Simulation summary

* α-Ge, substitutional Pd atom ($\mathrm{Pd_{Ge}}$): DD-RSH-CAM (remark: an unsure finite-size correction; spin-orbit coupling matters here, and is left out; less sure for a partly filled d or f shell; a charge may not be stable; this method missed its lab check) double acceptor level (-/2-) above E$_{v}$ 0.71 eV, double acceptor level (-/2-) below E$_{c}$ 0.00 eV
* aqueous hydrolysis of the Si–O bond in the Hf silicate model cluster Si(OH)$_{3}$-OHf(OH)$_{3}$ with the assistance of H$_{3}$PO$_{4}$, explicit solvation by 3 further H2O, 1 mol dm⁻³ etchant, by an associative mechanism: LC-ωPBE-D3(BJ)/SMD//B3LYP-D4 (remark: this method missed its lab check; in ωB97M-V/SMD it lies below a neighboring minimum, so is no barrier from that side; includes the metal's uptake of water; the metal may hold too few waters; forms with a further bridge, which can be much lower, were left out) G(TS3, Si-O breaking) − ΣG(isolated reactants) at 25 °C -1.2 kJ mol⁻¹
* Br-terminated Si(100)-(2×1) (one Br per dimer atom), one impact of a neutral 50 eV Ar atom, incident at 75° from the normal, on a line that passes 1.68 Å from Br 2.1 Å above the top and 0.29 Å from Br 2.1 Å above the top, slab at 0 K, depths below the host's highest atom, negative above it: r2SCAN molecular dynamics (remark: one trajectory, not a mean) projectile KE after 0.8 fs 50.03 eV, projectile KE after 5 fs 50.03 eV, projectile KE after 9.2 fs 50.03 eV, projectile KE after 13.4 fs 50.04 eV, projectile KE after 17.6 fs 50.03 eV, projectile KE after 21.7 fs 49.86 eV
* gaseous MnH⁺, sextet, cation of: manganese monohydride: ωB97X-D3(BJ) zero-point energy 0.110 eV, harm. freq. 1772 cm^-1
* hydroxylated α-Al2O3(0001), with 15.3 bridging OH per nm², band of the O-H stretch of OH bonded to two Al (the lower in wavenumber of 2 such; one mode per cell) at the reacting site before the step O-H* + SiH3(NSi2H6) → O-SiH3* + disilazane, 1.4 nm² cell: rev-vdW-DF2 d$_{avg}$ of the bonds involved in the stretching mode 0.972 angstrom
* a-InGaZnO (In:Ga:Zn = 2:2:1), O atom (bonded to 2 In and 1 Zn at 1.89 to 2.17 Å), defect-free, melt-quenched sample 6: LAK on r2SCAN geometries (remark: such values missed their lab check; a learned potential made the glass) nuclear quadrupole coupling constant C_Q of ¹⁷O 3.21 MHz
* polar orthorhombic (Pca21) Hf0.5Zr0.5O2 with Ti on 6.25% of the cation sites, (111) film at -2% biaxial strain, one quasi-random Hf15Zr15Ti2O64 cell: HSE06 on r2SCAN+rVV10 geometries (remark: not checked against measurements) calculated electronic band gap (counting any defect levels) 4.76 eV
* the reaction N2H4* → 2 NH2* on Mo(110) precovered with 10.7 F per nm², 1.12 nm² cell: harmonic transition-state theory on r2SCAN+rVV10//rev-vdW-DF2 (remark: the same calculation in rev-vdW-DF2 missed its lab check on clean surfaces' barriers; the layer has a lower arrangement that the search missed; any barrier to entering the layer is left out) log10(reaction probability per collision from the gas) at 300 °C, site blocking by the layer ignored 0.0
* methylated a-SiO$_{2}$ representing SiOCH, with surface densities of 2.8 nm⁻² for Si-CH$_{3}$ and 1.4 nm⁻² for OH, N,N-dimethylaniline adsorbed, supercell area of 1.45 nm²: ωB97M-V//r2SCAN+rVV10 (remark: not checked against measurements; one patch of a glass that a learned potential made; the slab may have a lower form) molecular E$_{ads}$, negative for exothermic adsorption -0.98 eV
* NH$_{2}$ on the bare ruthenium (0001) surface, intact molecule, surface coverage 0.99 nm^-2: rev-vdW-DF2 (remark: the same calculation in r2SCAN+rVV10 missed its lab check) adsorbate binding energy E$_{b}$ (more negative = stronger binding) -3.34 eV
* amorphous Si$_{3}$N$_{4}$, surface groups: 4.3 NH$_{2}$/nm² + 4.3 NH/nm², reaction [C2H3O2]* + HfCpCl3 → Cl* + [C2H3O2]Hf(C5H5)Cl2 (HfCpCl3 = trichloro(cyclopentadienyl)hafnium) at a full inhibitor layer of acetic acid (bound by AcOH + NH2* → C2H3O2* + NH3; 4.3 per nm²), 1.16 nm² periodic slab, gas held at 10 Pa: transition-state theory on ωB97M-V//r2SCAN+rVV10 (remark: not checked against measurements; from a constrained structure, not a true saddle; its edge-sharing tetrahedra may be unusually reactive; one patch of a glass that a learned potential made; the slab has a lower form; the true top may be higher; with estimated vibrations) log10 of net reaction events per site per second at 150 °C, disregarding competing reactions -6.8, log10 of net reaction events per site per second at 250 °C, disregarding competing reactions -6.2, log10 of net reaction events per site per second at 350 °C, disregarding competing reactions -5.8
* diffusion of the Si self-interstitial along the coincidence interface of tetragonal MoSi2(110) with N-terminated wurtzite AlN(000-1), 4:9 supercell match, relative rotation 0.1°, with the strain (-2.8% and -3.1%) applied to AlN: RPBE (remark: the same calculation in r2SCAN missed its lab check; an idealized interface) diffusion barrier along [$\bar{1}$11] 1.34 eV, in-plane diffusion barrier normal to [$\bar{1}$11] 1.34 eV, migration barrier along the easiest direction, referenced to bulk 0.95 eV, migration barrier in the easiest direction minus the bulk's, plus the segregation energy -4.16 eV
* gas-phase reaction PI → P + I: PBE0-D3(BJ) R(P-I_LG) in the reactant, LG = leaving group 2.370 angstrom, Wiberg-Mayer bond order to the leaving group (total) 1.35, inverse compliance constant of the breaking bond 214 N/m, Bader charge of the leaving ligand in the reactant -0.14 e, D$_{e}$ (frozen fragment geometries) 255 kJ mol⁻¹
* CH$_{2}$CH* on Al-terminated Al$_{3}$Ta(110): rev-vdW-DF2 net Bader charge of the adsorbate -1.03 e, ΔΦ (after minus before adsorption) at one adsorbate per 1.4 nm² -0.06 eV, ω$_{max}$ of the adsorbate (harmonic) 3065 cm^-1
* reaction TiBr4* + SiH3* → TiBr3* + SiH3Br* on Si-terminated C49-TiSi2(021) (axes a < c < b): harmonic transition-state theory on RPBE//rev-vdW-DF2 (remark: the surface itself rearranges; the barrier may be too low, as DFT didn't follow the whole path; DFT didn't follow the whole path) log10 of the reverse reaction rate per site in s⁻¹ at unit coverages and 300 °C 9.1
* gaseous GeFCl, name: chlorofluorogermylene: ωB97X-D3(BJ) zero-point energy 0.081 eV